Simulation summary

Calculations on BaMg2Pb2 intermetallic [I4/mmm, No. 139] with r2SCAN yield a width of the photon-energy interval showing hyperbolic behaviour of 0.00 eV, a C* value in CIELAB colour space of 2, a CIELAB L* of 78, an a* of 2, a CIE 1976 colour parameter b* of 2 and a lowest plasma energy ħω_p over all polarisations of 2.41 eV.
With r2SCAN, we obtain for LuPdPb intermetallic [P-62m, No. 189] a fraction of incident solar radiation absorbed by a flat surface of 42 %, a plasmonic FOM (−Re ε/Im ε) at 633 nm of 0.00, an optical reflectivity at a wavelength of 633 nm of 64 % and a light transmittance τ_v of a layer of thickness 10 nm under daylight illumination of 25 %.